r²SCAN run on ordered Hf₀.₅Zr₀.₅O₂ (Pc), La-on-Hf substitution (LaHf), polar orthorhombic phase, Hf and Zr in alternate (001) planes, charge -1 (remark: such values missed their lab check, which had only other elements) finished: mean initial-state Zr 3d binding energy shift of 2 atoms at 3.5 Å from the defect centre, relative to the pristine crystal = -0.24 eV, mean initial-state Zr 3d binding energy shift of 2 atoms at 3.6 Å from the defect centre, relative to the pristine crystal = -0.14 eV, initial-state Zr 3d core-level binding energy shift relative to the pristine crystal for an atom 3.7 Å from the defect center = -0.33 eV